At the r2SCAN level, rhombohedral PbMg(BO3)2 (space group R-3) shows an average QTAIM charge of Pb of 2.24 e, an average QTAIM charge of Mg of 1.78 e, an average QTAIM charge of B of 2.42 e and an average QTAIM charge of O of -1.48 e.

According to r2SCAN, VNi12Ga3 (space group P4/mmm) has an average QTAIM charge of V of 1.17 e, an average QTAIM charge of Ni of -0.21 e and an average QTAIM charge of Ga of 0.45 e.

According to r2SCAN, Ti8WGa2 (space group C2/m) has an average QTAIM charge of Ti of 0.65 e, an average QTAIM charge of W of -2.27 e and an average QTAIM charge of Ga of -1.45 e.

According to r²SCAN+rVV10, monoclinic C12H22BN (space group P2_1) has an average QTAIM charge of C of 0.07 e, an average QTAIM charge of H of -0.07 e, an average QTAIM charge of B of 1.92 e and an average QTAIM charge of N of -1.16 e.

According to r²SCAN+U+rVV10, trigonal MgNi(OH)2Cl2 (space group P3m1) has an average QTAIM charge of Mg of 1.75 e, an average QTAIM charge of Ni of 1.29 e, an average QTAIM charge of O of -1.36 e, an average QTAIM charge of H of 0.59 e and an average QTAIM charge of Cl of -0.75 e.

According to r2SCAN, K2Co3S4 (space group Fmmm) has an average QTAIM charge of K of 0.82 e, an average QTAIM charge of Co of 0.54 e and an average QTAIM charge of S of -0.82 e.

At the r2SCAN level, orthorhombic Sr2BeUS5 (strontium beryllium uranium sulfide) (space group Cmc2_1) shows an average QTAIM charge of Sr of 1.56 e, an average QTAIM charge of Be of 1.67 e, an average QTAIM charge of U of 2.09 e and an average QTAIM charge of S of -1.37 e.

According to r²SCAN+U, rhombohedral PaNpO4 (protactinium neptunium oxide) (space group R-3m) has an average QTAIM charge of Pa of 2.95 e, an average QTAIM charge of Np of 2.23 e and an average QTAIM charge of O of -1.29 e.

According to r2SCAN, CuAl2-type Ta2Ni (space group I4/mcm) has an average QTAIM charge of Ta of 0.64 e and an average QTAIM charge of Ni of -1.29 e.

According to r²SCAN+U, monoclinic CsCoPuCl6 (cesium cobalt plutonium chloride) (space group C2) has an average QTAIM charge of Cs of 0.91 e, an average QTAIM charge of Co of 1.29 e, an average QTAIM charge of Pu of 2.07 e and an average QTAIM charge of Cl of -0.71 e.

According to r²SCAN+rVV10, monoclinic BaTiS3 (barium titanium sulfide) (space group P2_1/m) has an average QTAIM charge of Ba of 1.53 e, an average QTAIM charge of Ti of 1.80 e and an average QTAIM charge of S of -1.11 e.

According to r2SCAN, monoclinic Li4TiIrO6 (lithium titanium iridium oxide) (space group C2) has an average QTAIM charge of Li of 0.90 e, an average QTAIM charge of Ti of 2.28 e, an average QTAIM charge of Ir of 1.66 e and an average QTAIM charge of O of -1.26 e.

At the r²SCAN+rVV10 level, monoclinic Na2PaSb2Se6 (space group C2/m) shows an average QTAIM charge of Na of 0.86 e, an average QTAIM charge of Pa of 2.08 e, an average QTAIM charge of Sb of 1.08 e and an average QTAIM charge of Se of -0.99 e.

According to r2SCAN, Zr2TaPt (space group P4/mmm) has an average QTAIM charge of Zr of 1.24 e, an average QTAIM charge of Ta of -0.74 e and an average QTAIM charge of Pt of -1.73 e.

At the r2SCAN level, tetragonal Nb-V-In compound NbV2In (space group P4/mmm) shows an average QTAIM charge of Nb of -0.03 e, an average QTAIM charge of V of 0.32 e and an average QTAIM charge of In of -0.61 e.

At the r2SCAN level, Hf3NbIn2 (space group Cmmm) shows an average QTAIM charge of Hf of 0.86 e, an average QTAIM charge of Nb of -0.39 e and an average QTAIM charge of In of -1.09 e.